Calculated properties

Q: What does r²SCAN give for monoclinic Y8Cu3Si3S21 in P21?
A: The NN Si–S separation is 2.09 angstrom, the NN Cu–S separation is 2.16 angstrom and the NN Y–S separation is 2.71 angstrom.